Simulation summary

According to r²SCAN+rVV10, the reaction PH3(g) → PH2* + H* (dissociative adsorption; PH2 goes to the Al atom and H to the As atom) at two bonded surface atoms (bare Al and bare As) on adsorbate-free GaAs(110) (1.35 nm² cell) has a Bader charge of reacting As (TS) of -0.90 e, a Bader charge of reacting Al (TS) of 2.09 e, a Bader charge of reacting P (TS) of 0.51 e and a Bader charge of reacting H (TS) of 0.02 e.